triclinic Na2Te2AsPO10 [#1] by LC-ωPBE (remark: doubtful: it includes the strain energy of another functional's geometry) => mixing energy relative to NaTePO5 and NaTeAsO5 in the P-1 structure 4.558 meV per atom